Computed values

r2SCAN+rVV10 run on Fm-3m K2Te(110) on Ama2 Sr2SnS4(100), fit 2 finished: work of separation = 0.480 J/m², shortest distance across = 3.07 Å, interface dipole = 0.792 eV